Simulation summary

1. wurtzite-type Al0.67Sc0.33N with boron substituted on 12.5% of the cation sites, stress-free, Al26Sc16B6N48 SQS supercell, one configuration: r2SCAN+rVV10 density 3.360 g/cm³, effective polar phonon frequency (perpendicular to c) 597 cm-1, effective polar phonon frequency (along c) 426 cm-1
2. P42/nmc tetragonal Hf0.5Zr0.5O2, Ca on 6.25% of cation sites, compensating O vacancies on 3.12% of O sites, -2% biaxial strain relative to the polar phase's (111) plane, lowest-energy orientation for this phase, one Hf15Zr15Ca2O62 SQS cell: r2SCAN+rVV10 (remark: the tetragonal cell is distorted, and is tetragonal only on average) density 7.986 g/cm³, effective polar phonon frequency 296 cm-1
3. Sn-doped polar orthorhombic HfO2 (Pca2₁) with Sn on 6.25% of cation sites, (111) film, +2% biaxial strain, one Hf30Sn2O64 SQS: r2SCAN+rVV10 density 10.120 g/cm³, effective polar phonon frequency 286 cm-1
4. monoclinic (P21/c) ZrO2 with Be on 6.25% of the cation sites and compensating vacancies on 3.12% of the O sites, stress-free, one quasi-random Zr30Be2O62 cell: r2SCAN+rVV10 density 5.544 g/cm³, effective polar phonon frequency 358 cm-1
5. P42/nmc tetragonal HfO2, Al on 6.25% of cation sites, compensating O vacancies on 1.56% of O sites, -1% biaxial strain relative to the polar phase's (001) plane, lowest-energy orientation for this phase, one Hf30Al2O63 SQS cell: r2SCAN+rVV10 (remark: the tetragonal cell is distorted, and is tetragonal only on average) density 10.243 g/cm³, effective polar phonon frequency 264 cm-1
6. Hf0.5Zr0.5O2, polar orthorhombic Pca21 structure, O sublattice 3.12% vacant with no charge compensation, (001) film, +2% biaxial strain, one Hf16Zr16O62 SQS: r2SCAN+rVV10 density 8.036 g/cm³, effective polar phonon frequency 293 cm-1
7. wurtzite ZnO alloyed with Na and Al at 8.33% and 8.33% of the cation sites, respectively, stress-free, Zn40Na4Al4O48 SQS supercell, one configuration: r2SCAN+rVV10 density 5.256 g/cm³, effective polar phonon frequency (perpendicular to c) 392 cm-1, effective polar phonon frequency (along c) 368 cm-1
8. P42/nmc tetragonal Hf0.5Zr0.5O2, Y on 12.5% of cation sites, compensating O vacancies on 3.12% of O sites, -2% biaxial strain relative to the polar phase's (001) plane, lowest-energy orientation for this phase, one Hf14Zr14Y4O62 SQS cell: r2SCAN+rVV10 density 8.011 g/cm³, effective polar phonon frequency 256 cm-1
9. amorphous GeSe: r2SCAN+rVV10 (remark: a learned potential made the glass) density 4.72 g/cm³
10. O-deficient, Co-doped monoclinic ZrO2 (P21/c), 3.12% of cation sites holding Co and 1.56% of O sites empty for charge neutrality, stress-free, Zr31CoO63 SQS supercell, one configuration: r2SCAN+rVV10 density 5.775 g/cm³, effective polar phonon frequency 348 cm-1
11. solid Ru(C6H8)(C6H6) (C6H8 has SMILES C1=CCCC=C1), molecular solid, SG P212121, 4 f.u./primitive cell: rev-vdW-DF2 density 1.864 g/cm³, shortest lattice constant 5.899 Å, middle lattice constant 7.927 Å, longest lattice constant 19.760 Å, lowest optical phonon wavenumber at Γ 25 cm-1
12. TiC (Fm-3m), randomly placed Ti vacancies, 2.9 per 100 lattice sites, or 6% of the Ti sites: DFT-PBEsol density 4.80 g/cm³, volume change from the perfect crystal with as many sites (uncertain by 0.5 points or more) -0.4 %
13. O-deficient, Cr-doped monoclinic Hf0.5Zr0.5O2 (P21/c), 12.5% of cation sites holding Cr and 3.12% of O sites empty for charge neutrality, stress-free, Hf14Zr14Cr4O62 SQS supercell, one configuration: r2SCAN+rVV10 density 7.624 g/cm³, effective polar phonon frequency 354 cm-1
14. La–Al co-doped polar o-phase ZrO2 (Pca2_1) with La on 6.25% and Al on 6.25% of cation sites, compensated by vacancies on 3.12% of O sites, stress-free, Zr28La2Al2O62 SQS supercell, one configuration: r2SCAN+rVV10 (remark: the polar phase is strongly distorted) density 5.842 g/cm³, effective polar phonon frequency 249 cm-1
15. ScAl (Pm-3m, cubic), random substitution of scandium by aluminum, concentration 12% on the scandium sublattice, 6.1 per 100 sites overall: DFT-PBEsol (remark: many defects may have changed form on relaxing; a cell changed shape, which a film might not allow) density 3.12 g/cm³, volume change from the perfect crystal with as many sites (uncertain by 0.5 points or more) -1.3 %
16. P42/nmc tetragonal HfO2, Sc on 12.5% of cation sites, compensating O vacancies on 3.12% of O sites, +2% biaxial strain relative to the polar phase's (111) plane, lowest-energy orientation for this phase, one Hf28Sc4O62 SQS cell: r2SCAN+rVV10 (remark: the tetragonal cell is distorted, and is tetragonal only on average) density 9.616 g/cm³, effective polar phonon frequency 268 cm-1